Simulation summary

Calculations on the recoil ejection of HfBr from the surface of m-HfO$_2$($\bar{1}$11) surface, modified from bare by replacing O with 2 Br (3.1 nm⁻²) (27.44 eV recoil along the outward surface normal applied to HfBr as a unit, bridging ligands included, 4 Hf-O, 1 Hf-Br and 1 Br-Hf surface bonds, Hf 2.50 Å beneath the topmost atom, 1.31 nm² supercell, T = 0 K, single MD trajectory, fragment taken as the kicked atoms with any ligands carried along, less any that detached) with r2SCAN molecular dynamics yield a force pulling the departing fragment back (at 13.03 fs) of 6.17 eV/Å, a force pulling the departing fragment back (at 23.35 fs) of 6.51 eV/Å, a force pulling the departing fragment back (at 36.22 fs) of 5.93 eV/Å, a force pulling the departing fragment back (at 49.63 fs) of 6.15 eV/Å, a force pulling the departing fragment back (at 65.52 fs) of 6.20 eV/Å and a force pulling the departing fragment back (at 81.68 fs) of 4.44 eV/Å.